Calculated properties

We ran optPBE-vdW on trigonal Bi2STeBr2 in P3m1, no. 156 (cell parameters taken from Bi2STeCl2) and found that its theoretical Eg^dir is 1.094 eV.

When SiSn in P-6m2 is calculated with r²SCAN, the softest optical mode frequency at q = 0 (negative if unstable) is 50.83 cm^-1, the Tr(κL)/3 at room temperature is 59.62 W m⁻¹ K⁻¹, the in-plane (⊥ c) lattice thermal conductivity at room temperature is 64.73 W m⁻¹ K⁻¹, the lattice thermal conductivity in the c direction at room temperature is 49.40 W m⁻¹ K⁻¹ and the average κL at room temperature (isotopically pure) is 69.89 W m⁻¹ K⁻¹.

When Cs2TlGaCl6 in Fm-3m is calculated with BEEF-vdW, the V/N is 34.0 Å^3/atom.

We ran rev-vdW-DF2 on ScRhTe in F-43m and found that its theoretical VBM–CBM gap is 0.32 eV.

When tetragonal Be2Cd2MgTe5 in I-4m2, no. 119 ([001], [110] shear strain component = +3.38%) is calculated with r²SCAN, the ⟨dNN⟩ is 2.638 Å, the minimum distance from Mg to its nearest neighbors is 2.751 Å and the largest Mg–ligand distance in the first coordination shell is 2.769 Å.

We ran rSCAN on MgCdTe2 in P4/mmm and found that its theoretical VBM–CBM gap is 0.00 eV.

When orthorhombic ordered PtSe0.5S0.5 in Fmmm, no. 69 (uniaxial strain ε = -1.5% along [100]) is calculated with rev-vdW-DF2, the ΔE vs. the undeformed cell is 1.638 meV/atom and the uniaxial stress (tension positive) is -1.741 GPa.

We ran EV93 on tetragonal AlZn2KO4 in I-42m, no. 121 and found that its average electron effective mass is 0.32 m0.

When Ca2LaTaO6 in R-3 is calculated with MACE-MPA-0 (machine-learned potential), the K0 is 124 GPa.

When wurtzite BeO ((10-10) biaxial strain, ε = +1%) is calculated with r²SCAN, the ΔE vs. the undeformed cell is 1.889 meV/atom and the mean biaxial stress (tension positive) is 4.939 GPa.

When Mn2FeSi3 in Cmmm is calculated with PBEsol, the average DOS within approximately ±0.4 eV of the Fermi level is 0.643 states/eV per atom, the spin polarization around the Fermi energy is -1.28 %, the highest Gamma-point phonon wavenumber of the calculated cell is 478.4 cm^-1 and the largest atomic spin magnetic moment is 1.662 μ_B.

We ran PET-MAD-S 1.6 (machine-learned potential) on rhombohedral GaSc2C in R3m, no. 160 and found that its K0 is 80 GPa.

We ran PET-OMAD-S (machine-learned potential) on orthorhombic Sc5SbBi4 in Immm, no. 71 and found that its enthalpy of formation is -0.79 eV per atom.

We ran HSE12s on orthorhombic InZn2PdBa in Imm2, no. 44 (pressure: 2 GPa) and found that its theoretical VBM–CBM gap is 0.00 eV.

When rhombohedral Rh2ZrHfSb2 in R3m, no. 160 is calculated with r²SCAN, the enthalpy of formation is -1.11 eV per atom.

We ran HSE06 on monoclinic SnCsFBr2 in P2_1/m, no. 11 (pressure: 1.5 GPa) and found that its V/N is 30.0 Å^3/atom.